CoCa2O4 (Immm) / HSE / calculated Eg 0.7 eV
AuK2AsI6 (R3) / r2SCAN+rVV10 / calculated Eg 1.8 eV
PaCuNaSe3 (Cmcm) / HSE / calculated Eg 2.1 eV
SnSbAsSe (R3m) / HSE / calculated Eg 1.3 eV
CuTl2KCl5 (Ibam) / HSE / calculated Eg 1.1 eV
tetragonal scheelite bismuth vanadate / GW (G0W0@r2SCAN) / calculated Eg 3.5 eV
AgYS2 (P3m1) / HSE / calculated Eg 3.1 eV
PdNi3 (Pmm2) / HSE / calculated Eg 0.0 eV